{"formula": "BiSb3Se2Te4", "case": "Pb substituting for Sb (site 1 of 3) in a sheet, 1 in 6", "xc": "r2SCAN+rVV10", "remark": "doubtful: it includes the strain energy of another functional's geometry", "substitutional energy [eV]": -0.03}